We ran PBEsol on r²SCAN geometries on La migration by the vacancy mechanism in ZrSi2 (space group Cmcm) (on Si's site, paired with a vacancy of Si, axes c < a < b) (remark: not checked against measurements) and found that its solute–vacancy binding enthalpy at 0 K (positive when the pair is bound) is 2.59 eV.
When In at the coincidence interface of Mo(110) with O-terminated α-quartz SiO2(0001) (one solute atom per 1.19 nm², matched at 17:6 surface cells, rotated by 4.7°, SiO2 strained by -0.9% and -4.3%) is calculated with DFT-PBEsol (remark: the same calculation in r2SCAN missed its lab check; an idealized interface, with no sites tried inside the SiO2; the partner has distorted; the conductor would break within itself first; the fracture surfaces are metastable; the bare oxygen-rich face may have a lower form), the solute-induced change in the work of separation per solute atom in the Rice-Wang model, solute on the Mo side after fracture (negative = embrittling) is -2.74 eV.
We ran PBEsol ΔSCF on r²SCAN+rVV10 geometries on a surface Ta atom (bonded to 5 N, and to O of the adsorbate; 0.5 Å below the adsorbate-free surface's top heavy atom; one of 2 alike) beside the adsorbed product of the step MoO2Cl2 → MoO2Cl* + Cl* on distorted cubic TaN(100) without adsorbates (coverage 0.65 per nm²) (remark: its lab check passed, but had no case like this; the thin slab distorts; the surface is metastable, as it has a lower form; the program warned about the relaxation's electronic state; the slab is probably too thin, so it may be 0.4 eV off; the product may have lower forms) and found that its ΔE_B(Ta 4f7/2) relative to the substrate line is 0.17 eV.
We ran r²SCAN ΔSCF on r²SCAN+rVV10 geometries on a surface Ga atom (bonded to 3 N, and to O of the adsorbate; level with the adsorbate-free surface's top heavy atom) beside intact adsorbed O3 on pristine GaN(10-10) (coverage 1.01 per nm²) (remark: its lab check passed, but had no case like this; at best metastable, as a reacted form is lower) and found that its ΔE_B(Ga 2p3/2) relative to the substrate line is 0.45 eV, its ΔBE_initial(Ga 2p3/2) vs. substrate peak is 0.14 eV and its final-state component of the Ga 2p3/2 CLS (referenced to the substrate line) is 0.31 eV.
When a substrate-free film of 4 cation layers cut parallel to (110) from crystalline GeO2 of the α-PbO2 structure type (Pbcn) (indexed on a 4.3 × 5.3 × 4.8 Å cell, with 2 H2O taken up on each face per 33 Å² cell) is calculated with r²SCAN+rVV10 (remark: not checked against measurements), the energy relative to bulk rutile (P42/mnm) and isolated H2O at 0 K is 16.8 meV per cation and the energy of the bulk counterpart above bulk rutile (P42/mnm) is 99.7 meV per cation.
When the reaction O-Al(iBu)2* + H → O-Al(iBu)* + isobutane (ligand's removal by a hydrogen atom; following O-H* + Al(iBu)3 → O-Al(iBu)2* + isobutane; the grafted Al is bonded to one O and one OH of the surface) on α-cristobalite SiO2(101) with 4.9 single silanols per nm² (1.63 nm² cell) is calculated with rev-vdW-DF2//r²SCAN+rVV10 (remark: not checked against measurements; a lower path may exist), the forward barrier from the adsorbed state is 0.54 eV, the saddle-point energy relative to the reactant asymptote is 0.43 eV, the activation barrier for the reverse reaction, starting from the adsorbed products is 1.73 eV and the maximum rise in energy from any state to a later one on the full reaction and desorption profile is 0.54 eV.
We ran ωB97M-V/SMD//B3LYP-D4 on Ge-Ge bond cleavage by F⁻ in the germanium cluster model GeH2(GeH3)-GeH3 in water (6 further explicit waters, etchant at 1 mol/L, direct path with no adduct) (remark: this method missed its lab check; ωB97M-V's barriers for Ge and SiGe are far above those from measured etch rates) and found that its overall free-energy barrier ΔG‡ (25 °C, largest climb from the reactants or any earlier minimum) is 145.6 kJ/mol, its lg(k/s⁻¹) per bond from Eyring theory at 25 °C and c(etchant) = 1 mol/L is -12.7 and its Eyring log(k_2/M⁻¹ s⁻¹) per bond at 25 °C and infinite dilution is -12.7.
When solid Lu(C9H15O2)3(phen) (C9H15O2 has SMILES CC(C)C(=O)C=C([O-])C(C)C) (molecular crystal, space group P21/c, 4 formula units per primitive cell, hypothetical packing copied from the Dy analogue) is calculated with rev-vdW-DF2, the average Lu–O bond length is 2.259 Å, the average Lu–N bond length is 2.504 Å, the shortest intermolecular C···H distance is 2.59 Å, the shortest intermolecular O···H distance is 2.41 Å and the closest intermolecular C···C contact is 3.28 Å.
We ran r²SCAN+rVV10//rev-vdW-DF2 on the reaction MoH2Cp2* + H* → MoHCp2* + H2* on Mo/Si-terminated tetragonal MoSi2(110) (remark: this method puts whole depositions too far uphill) and found that its reaction energy with each species adsorbed separately is 0.13 eV.
We ran DD-r²SCAN on a nearest-neighbor Ca_Hf–Nb_Hf pair in monoclinic hafnium(IV) oxide (in its lowest form at each charge) (remark: not checked against measurements) and found that its charge-state -2 relaxation volume, Fermi level pinned to the valence band edge is 8.3 Å³ and its relaxation volume for q = -2, E_F at the CBM is 5.8 Å³.
When a surface Ti atom (bonded to 5 N, and to I of the adsorbate; level with the adsorbate-free surface's top heavy atom; one of 4 alike) beside intact adsorbed SiI4 on pristine TiN(100) (coverage 0.86 per nm²) is calculated with RPBE ΔSCF on r²SCAN+rVV10 geometries (remark: its lab check passed, but had no case like this; partly dissociated, with a bond stretched by over 18%; its calibration, in a metal, may not carry over; at best metastable, as a reacted form is lower), the Ti 2p3/2 BE (vs. E_F, one-point calibration to experiment) is 455.02 eV.
When the reaction SiH3OC(CH3)(CHC(CH3)(O))* → acac* + SiH3* on Pt(111) (acac: acetylacetonate) is calculated with harmonic transition-state theory on rev-vdW-DF2 (remark: this method missed its lab check on barriers; a lower, chelated state may have been missed; the path may rise further; it probably has a faster way to split; only an estimate, as no saddle converged; further bonds break past the saddle), the base-10 logarithm of the forward reaction rate constant in s⁻¹ at 200 °C is 12.1, the base-10 logarithm of the forward reaction rate constant in s⁻¹ at 300 °C is 12.2 and the base-10 logarithm of the forward reaction rate constant in s⁻¹ at 400 °C is 12.2.
When Co_Ga in indium gallium zinc oxide (space group P2/m, No. 10) (Ga and Zn ordered in rows, charge -1, spin 3/2, about Cs symmetry, nucleus: Zn with 4 O at 1.94 to 2.01 Å, 3.31 Å from the atom with the most spin, mean of 2 alike) is calculated with DFT-HSE06 (remark: the isotropic part lacks core polarization), the ⁶⁷Zn A-tensor principal value closest to zero is 0.51 MHz, the middle ⁶⁷Zn A-tensor principal value (ordered by magnitude) is 0.78 MHz and the largest-magnitude principal value of the ⁶⁷Zn hyperfine tensor is 1.05 MHz.
When the aqueous cleavage of the Sn-O bond of Sn(CH3)(OH)2-OSn(OH)2CH3 (a cluster model of a tin-oxo resist) by HF (3 further explicit waters, etchant at 1 mol/L, an alternative to the lowest path found, a path on which the metal first binds the new group) is calculated with r²SCAN-D4/SMD//B3LYP-D4 (remark: this method missed its lab check; the metal has fewer neighbors than in many solids, so may react far more easily than its film; the metal may hold too few waters; ωB97M-V's barriers on metals are below measured ones; forms with a further bridge, which can be much lower, were left out), the overall free-energy barrier ΔG‡ (25 °C, largest climb from the reactants or any earlier minimum) is 25.2 kJ/mol.
When an ordered monolayer of the phosphonic acid C8H19O3P (R-PO(OH)2 → RPO3H* + H*, R = octyl, H* on a surface anion) on bare β-Ga2O3(010) (4.37 molecules per nm², 3 per cell) is calculated with rev-vdW-DF2 (remark: not checked against measurements; the uncoated surface has a lower, rebuilt form; protons moved, so the layer isn't quite the equation's product), the ΔE_rxn per molecule (vs uncoated surface + gas, negative if favourable) is -3.78 eV and the energy change per unit area on reaction of the gas with the uncoated surface (negative if energy is released) is -16.5 eV/nm².
When Zn at the Rh(111)/TaN(0001) coincidence interface with N-terminated WC-type TaN (one solute atom per 1.00 nm², matched at 16:13 surface cells, rotated by 13.9°, TaN strained by 1.5% and 1.5%) is calculated with RPBE (remark: not checked against measurements; an idealized interface, with no sites tried inside the TaN), the ΔE_seg for the most stable segregation site, bulk Rh substitutional reference (negative = attractive) is -0.46 eV.
When a single O atom inserted into amorphous NbN (mean over cells, without zero-point energy) is calculated with RPBE on rescaled r²SCAN geometries (remark: not checked against measurements; a cell of the glass isn't fully settled; the settled glass's own saddles weren't calculated, which makes the barrier unsure; for H in metallic glasses such barriers are mostly above the measured ones; a learned potential made the glass), the activation energy of permeability (per atom, from triplet-state O2 gas) is -0.83 eV.
We ran LAK on r²SCAN geometries on an In atom (with a share of the trapped electrons; neighbours O at 2.10, 2.13, 2.15 and 2.18 Å; nearest metal In at 2.93 Å; 1.54 Å from the defect) at an O vacancy with one H 3.7 Å away (charge -1; as H on metal; the missing O was bonded to 1 In and 2 Ga; the metals nearest to the vacant site are In at 1.5 Å, In at 2.0 Å, In at 2.4 Å, In at 3.3 Å and Ga at 3.3 Å) in non-crystalline In-Ga oxide of metal composition In:Ga = 1:1 (remark: such values missed their lab check, which had only other elements; a learned potential made the glass; it may ionize in a larger cell; metals trap two of the electrons, and in HSE06 such forms are almost never as stable as charge +1) and found that its ¹¹⁵In quadrupole coupling C_Q (eQV_zz/h) is 219 MHz and its quadrupolar asymmetry parameter η_Q is 0.76.
We ran r²SCAN+rVV10 on wurtzite GaN with Be on 12.5% of the cation sites and Hf on 12.5% of the cation sites (stress-free, one quasi-random Ga36Be6Hf6N48 cell, uniform polarization reversal through the layered hexagonal structure) (remark: not checked against measurements) and found that its ferroelectric switching barrier is 327.5 meV per formula unit, its energy of the polarization-reversed state with respect to the starting state, for a fixed dopant arrangement is -1.0 meV per formula unit and its P_sp (half the switching charge along c) is 127.1 μC/cm2.
When an O atom (bonded to 2 In and 2 Zn; to 2 In and 1 Zn without the defect; 2.70 Å from the defect) at an O vacancy holding one H (charge -1; as H on metal; the missing O was bonded to 3 In; nearest metals In at 1.7 Å, In at 1.9 Å, In at 2.2 Å, In at 3.3 Å and In at 3.7 Å) in amorphous In-Zn oxide (In:Zn = 2:1) is calculated with DFT-r2SCAN (remark: not checked against measurements; a learned potential made the glass; it may ionize in a larger cell; metals trap two of the electrons, and in HSE06 such forms are almost never as stable as charge +1; without the cell's charged background, about 0.2 eV higher per unit of positive charge; with the core hole its sign may differ), the ΔE_B(O 1s, initial state) with respect to the pristine-film O average is 0.40 eV and the O 1s BE shift (initial state only, same atom, defective minus pristine) is 0.24 eV.
We ran RPBE + harmonic transition-state theory on rescaled r²SCAN geometries and vibrations on migration of the argon interstitial in elemental tantalum (space group Im-3m, No. 229) (under 1 bar of Ar, as if the solution stayed dilute and no compound formed) (remark: not checked against measurements) and found that its log₁₀ of the permeability Φ (atoms m⁻¹ s⁻¹) at 100 °C is -115.6, its log₁₀ of the permeability Φ (atoms m⁻¹ s⁻¹) at 400 °C is -57.3 and its log₁₀ of the permeability Φ (atoms m⁻¹ s⁻¹) at 800 °C is -30.3.
When a Ga atom (bonded to 5 O; 3.96 Å from the defect) at interstitial H (charge +1; as a hydroxyl; nearest metals Zn at 2.3 Å, Ga at 2.4 Å, Zn at 2.5 Å, Ga at 2.7 Å and Ga at 3.2 Å) in non-crystalline Ga-Zn oxide of metal composition Ga:Zn = 2:1 is calculated with LAK on r²SCAN geometries (remark: such values missed their lab check; a learned potential made the glass; includes a lasting rearrangement of the glass), the ⁷¹Ga quadrupole coupling C_Q (eQV_zz/h) is 10.8 MHz.
We ran HSE06 on r²SCAN geometries on Mn on Ge's site at the Lomer edge dislocation in Ge (space group Fd-3m) (Burgers vector 1/2⟨110⟩, line along ⟨110⟩, glide plane (001), core structure: 5/7 ring, one defect per 16.1 Å of line) (remark: the same calculation in r2SCAN missed its lab check in Si; an electronic state is unsure; the crystal between the cell's cores is strongly sheared) and found that its E_bind to the dislocation, positive when bound, E_F at 12% of E_g from the valence band maximum, q_core = -2 and q_bulk = 0 is 1.30 eV and its defect–dislocation binding energy for q = -2, positive for attraction is 1.61 eV.
When an O atom (bonded to 2 Ga and 1 Zn; 3.39 Å from the defect) at an O vacancy (charge +2; the missing O was bonded to 2 Ga and 1 Zn; nearest metals Ga at 1.6 Å, Ga at 2.0 Å, Zn at 2.0 Å, Zn at 3.0 Å and Zn at 3.4 Å) in non-crystalline Ga-Zn oxide of metal composition Ga:Zn = 1:1 is calculated with LAK on r²SCAN geometries (remark: such values missed their lab check; a learned potential made the glass; includes a lasting rearrangement of the glass; the sign means little, as η is near 1), the electric quadrupole coupling constant C_Q of the O-17 nucleus is 3.96 MHz.